{"formula": "Fm3̄m Au(110) covered by Pm3̄m LuPd(110)", "xc": "r2SCAN+rVV10", "work of separation [J m⁻²]": 3.02, "shortest film–substrate distance [Å]": 2.71, "contact potential difference [eV]": -1.49}